Calculated properties

r2SCAN+rVV10 gives the (210) surface of orthorhombic HfO₂ in space group Pbca (No. 61) (long axis a, with water at a chemical potential of -1.5 eV from a free molecule's energy at 0 K, lowest termination found) (remark: this method missed its lab check) a specific surface energy of 1.68 J/m².